Computed values

* 3C-silicon carbide in F-43m, #216, hydrogen interstitial, energetically preferred configuration in each charge state: HSE (remark: not checked against measurements) defect relaxation volume in charge state -1 at EF = E_VBM 2.5 Å3, relaxation volume ΔV_rel of the -1 charge state, Fermi energy at the conduction band edge 2.9 Å3, rate of change of the formation energy with equibiaxial tensile strain in (001), charge -1, Fermi level at the top of the valence band -48 meV/%, dE^f/dε under [110] uniaxial tension, charge state -1, EF = EV -25 meV/%
* orthorhombic Rh2Si in Pnma, #62, nitrogen interstitial: r²SCAN relaxation volume V_rel calculated with a supercell of 192 lattice sites 7.8 Å3, minimum interatomic distance between the defect atom and Si 1.85 angstrom, Bader net charge of the nitrogen atom forming the defect -1.74 e
* 3C-gallium phosphide, hydrogen interstitial paired with a gallium vacancy, energetically preferred configuration in each charge state: r²SCAN (remark: not checked against measurements) defect relaxation volume in charge state -1 at EF = E_VBM -5.5 Å3, relaxation volume ΔV_rel of the -1 charge state, Fermi energy at the conduction band edge -2.4 Å3, minimum dE_f/dε over defect orientations for biaxial tensile strain in the (001) plane, q = -1, EF at the VBM 6 meV/%, maximum dE_f/dε over defect orientations for biaxial tensile strain in the (001) plane, q = -1, EF at the VBM 49 meV/%, strain sensitivity of the defect formation energy under [110] uniaxial tensile stress, signed minimum over orientations (q = -1, Fermi level at VBM) -15 meV/%, upper limit over orientations of the formation energy vs. tensile strain slope, uniaxial stress along [110], charge -1, Fermi energy at the valence band edge 39 meV/%
* 2H-aluminum nitride, phosphorus dopant on a nitrogen site, energetically preferred configuration in each charge state: DD-r²SCAN (remark: not checked against measurements) relaxation volume in charge state 0 15.2 Å3, strain derivative of the formation energy in charge state 0 under tensile biaxial strain in the (001) plane -312 meV/%, strain derivative of the defect formation energy under uniaxial tension along [100], charge state 0 -111 meV/%
* monoclinic gallium oxide, manganese dopant on a gallium site, energetically preferred configuration in each charge state: DD-r²SCAN (remark: not checked against measurements) defect relaxation volume in charge state +1 at EF = E_VBM -2.7 Å3, relaxation volume ΔV_rel of the +1 charge state, Fermi energy at the conduction band edge 4.5 Å3
* ZrAl in Cmcm, interstitial C: r²SCAN relaxation volume V_rel calculated with a supercell of 192 lattice sites 2.8 Å3, minimum interatomic distance between the defect atom and Al 2.09 angstrom
* C54 titanium disilicide, rhodium dopant on a titanium site: GGA-PBEsol (remark: not checked against measurements) V_rel -4.1 Å3, formation energy sensitivity to equibiaxial tensile strain in the (001) plane, ∂E_form/∂ε 71 meV/%, strain coefficient of the formation energy for uniaxial stress along [100], tension positive 45 meV/%
* wurtzite gallium nitride in P63mc, #186, lithium dopant on a gallium site, energetically preferred configuration in each charge state: DD-r²SCAN (remark: not checked against measurements) defect relaxation volume in charge state -1 at EF = E_VBM 2.5 Å3, relaxation volume ΔV_rel of the -1 charge state, Fermi energy at the conduction band edge -3.5 Å3, rate of change of the formation energy with equibiaxial tensile strain in (001), charge -1, Fermi level at the top of the valence band -61 meV/%, dE^f/dε under [100] uniaxial tension, charge state -1, EF = EV -21 meV/%
* cubic Fe (iron) in Im-3m, #229, interstitial hydrogen diffusion, FM state, at the energy maximum along the 3D migration path, H 5-fold coordinated to Fe: RPBE (remark: rough, from a coarse k-mesh) V_rel 4.2 Å3
* hexagonal germanium dioxide, copper interstitial, at the energy minimum of the migration path: r²SCAN (remark: not checked against measurements) defect relaxation volume in charge state +1 at EF = E_VBM 9.3 Å3, relaxation volume ΔV_rel of the +1 charge state, Fermi energy at the conduction band edge 16.0 Å3
* zinc-blende boron arsenide, nitrogen interstitial, at the energy minimum of the migration path: HSE (remark: a rival form or path lies close; not checked against measurements) defect relaxation volume in charge state -1 at EF = E_VBM 11.6 Å3, relaxation volume ΔV_rel of the -1 charge state, Fermi energy at the conduction band edge 12.7 Å3
* cuprite (cuprous oxide), zinc interstitial, at the energy minimum of the migration path: r²SCAN (remark: a rival form or path lies close; not checked against measurements) relaxation volume in charge state 0 0.3 Å3